compound  case  method  remark  result
clean Ta(110)  C atom (bonded to 3 F and C; one of 2 alike) of intact adsorbed hexafluoroacetylacetone (enol), coverage 0.81 × 10¹⁴ cm⁻²  r²SCAN+rVV10  -  C-F bond length (min) 1.34 Å; maximum C–F bond length 1.35 Å; C–C bond length 1.51 Å; vertical offset Δz from the highest non-H atom of the pre-adsorption surface 3.2 Å
clean Cu2O(111)  C atom (bonded to 3 F and C; one of 2 alike) of intact adsorbed hexafluoroacetylacetone (enol), coverage 0.81 × 10¹⁴ cm⁻²  r²SCAN+rVV10  another termination may be more stable; the surface is metastable, as it has a lower form; includes a rearrangement of the slab; at best metastable, as a reacted form is lower  C-F bond length (min) 1.32 Å; maximum C–F bond length 1.36 Å; C–C bond length 1.55 Å; vertical offset Δz from the highest non-H atom of the pre-adsorption surface 2.5 Å
clean GaAs(110)  C atom (bonded to 2 F and C, and to As of the surface) of intact adsorbed hexafluorobutadiene, coverage 0.74 × 10¹⁴ cm⁻²  r²SCAN+rVV10  -  C-F bond length (min) 1.37 Å; maximum C–F bond length 1.39 Å; C–C bond length 1.49 Å; distance from adsorbate C to the bonded surface As atom 2.00 Å; vertical offset Δz from the highest non-H atom of the pre-adsorption surface 1.2 Å